DFT results

LuPO$_4$ (lutetium(III) phosphate) (P6$_2$22, #180) by DFT (PBEsol) → hole mass (harmonic mean over directions) 4.441 m_e
ordered Al$_{0.75}$Ga$_{0.25}$Sb$_{0.5}$As$_{0.5}$ (Cmm2, #35), (001)-plane biaxial strain: +3.6% by DFT (PBEsol) (remark: doubtful: the gap is so narrow that the bands may be inverted) → hole mass (harmonic mean over directions) 0.086 m_e
ordered Ga$_{0.5}$Al$_{1.5}$O$_3$ (R3, #146), (0001)-plane biaxial strain: -2.4% by PBE+D3 (remark: doubtful) → hole mass (harmonic mean over directions) 1.894 m_e
CrCoCl$_3$Br$_3$ (R3, #146) by rev-vdW-DF2 (remark: doubtful) → hole mass (harmonic mean over directions) 3.255 m_e
lanthanum yttrium scandium oxide (LaYSc$_2$O$_6$) (P$\bar{3}$m1, #164) by DFT (PBE) → hole mass (harmonic mean over directions) 1.653 m_e
CsPbSnF5 (Fmmm) by DFT-LDA → hole mass (harmonic mean over directions) 1.323 m_e
cubic calcium metastannate by r2SCAN meta-GGA (remark: doubtful) → hole mass (harmonic mean over directions) 1.062 m_e
GeSi$_2$N$_4$ (R3m, #160), under 4 GPa by r2SCAN meta-GGA → hole mass (harmonic mean over directions) 0.841 m_e
PbTi$_2$SiO$_8$ (P3m1, #156), under 2 GPa by DFT-LDA (remark: doubtful) → hole mass (harmonic mean over directions) 1.897 m_e
ordered Mg$_{0.6}$Zn$_{0.4}$O (R$\bar{3}$m, #166) by r2SCAN+rVV10 → hole mass (harmonic mean over directions) 1.125 m_e
Si2ZrO6 (Immm) by r2SCAN meta-GGA (remark: doubtful) → hole mass (harmonic mean over directions) 3.348 m_e
rock-salt SrS (Fm-3m), +3% uniaxial strain along [001] by DFT (PBEsol) → hole mass (harmonic mean over directions) 0.507 m_e, energy relative to the unstrained cell 7.612 meV/atom, uniaxial stress, positive in tension 2.896 GPa
ordered In$_{0.5}$Ga$_{0.5}$P$_{0.75}$As$_{0.25}$ (Pmm2, #25), +1% [100] uniaxial strain by DFT-LDA → hole mass (harmonic mean over directions) 0.106 m_e, energy relative to the unstrained cell 0.760 meV/atom, uniaxial stress, positive in tension 1.059 GPa
Ba$_2$AlNbO$_6$ (barium aluminum niobate) (Fm$\bar{3}$m, #225) by r2SCAN+rVV10 (remark: doubtful) → hole mass (harmonic mean over directions) 1.226 m_e
ZrSi$_5$N$_8$ (I$\bar{4}$, #82) by r2SCAN meta-GGA (remark: doubtful) → hole mass (harmonic mean over directions) 2.044 m_e
YSc2AlN4 (I4/mmm) by DFT (PBE) → hole mass (harmonic mean over directions) 0.387 m_e
ordered Hg$_{0.25}$Zn$_{0.75}$S$_{0.5}$Se$_{0.5}$ (Amm2, #38), (010)-plane biaxial strain: -1% by WC → hole mass (harmonic mean over directions) 0.213 m_e, energy relative to the unstrained cell 1.497 meV/atom, mean in-plane stress, positive in tension -1.038 GPa
Al8P7As (Pmm2), +2% uniaxial strain along [010] by DFT (PBEsol) → hole mass (harmonic mean over directions) 0.330 m_e, energy relative to the unstrained cell 2.975 meV/atom, uniaxial stress, positive in tension 2.303 GPa
CdGeO2 (P4/nmm), on the lattice of CdSnO2 by rev-vdW-DF2 (remark: doubtful) → hole mass (harmonic mean over directions) 1.172 m_e
PbZrO$_3$ (lead(II) zirconate) (P4mm, #99), in the PbTiO$_3$ lattice by DFT (PBEsol) → hole mass (harmonic mean over directions) 0.417 m_e
scandium indium gallium nitride (ScInGaN$_3$) (Imm2, #44) by DFT (PBEsol) → hole mass (harmonic mean over directions) 0.815 m_e, shear modulus (Hill average) 54.24 GPa, Young's modulus (Hill average) 145.5 GPa, Poisson's ratio (Hill average) 0.341, longitudinal speed of sound in a polycrystal 6.388 km/s
Mg$_2$TiGeO$_6$ (R3, #146), -1.6% [0001] uniaxial strain by DFT (PBEsol) (remark: doubtful) → hole mass (harmonic mean over directions) 1.300 m_e
cubic perovskite rubidium trifluorozincate, (110)-plane biaxial strain: +1% by PBE+D3 (remark: doubtful) → hole mass (harmonic mean over directions) 1.206 m_e
ordered Ge$_{0.5}$Si$_{0.5}$O$_2$ (P2$_1$, #4), under 3 GPa by DFT (PBE) → hole mass (harmonic mean over directions) 2.174 m_e
InGa3Se4 (P3m1) by r2SCAN meta-GGA → hole mass (harmonic mean over directions) 0.244 m_e
ordered Si$_{0.5}$Ge$_{2.5}$N$_4$ (Pm, #6) by vdW-DF-cx (remark: doubtful) → hole mass (harmonic mean over directions) 8.297 m_e
pyrite-type RuS2 (Pa-3), at 3 GPa by DFT (PBEsol) → hole mass (harmonic mean over directions) 0.887 m_e
cesium lithium sulfide (CsLiS) (P6$_3$/mmc, #194) by DFT (PBE) → hole mass (harmonic mean over directions) 0.943 m_e, shear modulus (Hill average) 15.96 GPa, Young's modulus (Hill average) 39.07 GPa, elastic constant C11 47.13 GPa, elastic constant C12 13.29 GPa
TiO2 (P3221), +1.6% uniaxial strain along [1-100] by GFN1-xTB (tight binding) (remark: doubtful) → hole mass (harmonic mean over directions) 2.651 m_e; vs expt.: unstrained TiO2 (anatase, I41/amd): hole mass = 0.8 m_e (298 K)
ordered In$_{0.5}$Ga$_{0.5}$BN$_2$ (Amm2, #38) by DFT (PBEsol) → hole mass (harmonic mean over directions) 0.497 m_e
aluminum lead niobium oxide (AlPb$_2$NbO$_6$) (Amm2, #38), Amm2 atomic arrangement with 67% mixed pairs by rev-vdW-DF2 → hole mass (harmonic mean over directions) 0.563 m_e
Cd5Se2Te3 (I-4m2) by r2SCAN+rVV10 → hole mass (harmonic mean over directions) 0.211 m_e